When TlYMo2O8 (P-3m1) is calculated with r2SCAN shifted to the HSE06 gap, the onset of direct absorption at 1 per μm is 5.10 eV, the theoretical onset above band gap is 0.03 eV, the onset of direct absorption at 10 per μm is 5.45 eV, the direct absorption at 589 nm is 0.00 per μm and the efficiency of an ideal solar cell 0.5 μm thick by direct absorption is 0.0 %.
When Ti6RhSn2 (P-62m) is calculated with DFT (r2SCAN), the mean Bader basin volume (Ti) is 13.1 Å³, the mean Bader basin volume (Rh) is 25.6 Å³ and the mean Bader basin volume (Sn) is 28.5 Å³.
We ran DFT (r2SCAN) on Zr$_2$Al (I4/mcm) and found that its mean interband ε2 from 800 to 2500 nm is 31.
We ran DFT (r2SCAN) on LaMgCu$_4$Al$_2$ (R$\bar{3}$m) and found that its wavelength (dip in reflectance) is 440 nm and its reflectance (dip in reflectance) is 46 %.
When MgZnAl2 (I-4m2) is calculated with DFT (r2SCAN), the interband ε2 (3 eV) is 8.4 and the interband ε2 (5 eV) is 1.4.
We ran r2SCAN shifted to the HSE06 gap on ordered LiBr$_{0.75}$Cl$_{0.25}$ (Pmn2$_1$) and found that its onset of direct absorption at 1 per μm is 6.38 eV, its theoretical onset above band gap is 0.03 eV, its onset of direct absorption at 10 per μm is 6.97 eV, its direct absorption at 589 nm is 0.00 per μm and its efficiency of an ideal solar cell 0.5 μm thick by direct absorption is 0.0 %.
We ran DFT (r2SCAN) on ScPd$_2$Zn$_2$ (R$\bar{3}$m) and found that its energy of formation is -0.63 eV/atom.
We ran DFT (r2SCAN) on YMg2Cu2 (I4/mmm) and found that its mean Bader charge (Y) is 1.68 e, its mean Bader charge (Mg) is 1.35 e and its mean Bader charge (Cu) is -2.19 e.
We ran r2SCAN+rVV10 on Cs$_4$AcU$_3$Se$_8$ (R$\bar{3}$m) and found that its other spins edge below the valence band top is 2.38 eV and its other spins edge above the conduction band bottom is 0.27 eV.
When Sc$_5$In$_2$Al (I4/mmm) is calculated with DFT (r2SCAN), the elastic constant (C11) is 116 GPa, the elastic constant (C12) is 27.6 GPa, the elastic constant (C13) is 63.1 GPa, the elastic constant (C33) is 85.6 GPa, the elastic constant (C44) is 61.8 GPa and the elastic constant (C66) is 44.9 GPa.
When Ni$_5$GeTe$_2$ (I4/mmm) is calculated with r2SCAN+rVV10, the interband ε2 (3 eV) is 6.3 and the interband ε2 (5 eV) is 7.7.
When CaPd$_4$Ag$_2$ (I4/mmm) is calculated with DFT (r2SCAN), the mean Bader charge (Ca) is 1.42 e, the mean Bader charge (Pd) is -0.36 e and the mean Bader charge (Ag) is 0.02 e.
We ran DFT (r2SCAN) on Sc$_4$ZrO (C2/c) and found that its shear modulus is 48.0 GPa, its Young's modulus is 121 GPa, its Poisson ratio is 0.26, its density is 3.99 g/cm³, its hydrostatic bulk modulus is 84.1 GPa and its universal anisotropy index is 0.06.
When BaSn$_2$O$_3$ (Cmcm) is calculated with DFT (r2SCAN), the mean electron mass is 0.26 m_e.
When Ni$_3$PS (P2$_1$/m) is calculated with DFT (r2SCAN), the nearest neighbours (Ni–P) is 2.22 Å and the nearest neighbours (Ni–S) is 2.22 Å.
We ran DFT (r2SCAN) on Ta$_3$Nb$_4$Co$_6$ (R$\bar{3}$m) and found that its electrons per atom (filled shells, Ta 5d) is 4.1, its band centre from the Fermi level (filled shells, Ta 5d) is -2.46 eV, its electrons per atom (filled shells, Nb 4d) is 4.3, its band centre from the Fermi level (filled shells, Nb 4d) is -2.28 eV, its electrons per atom (filled shells, Co 3d) is 7.8 and its band centre from the Fermi level (filled shells, Co 3d) is -2.30 eV.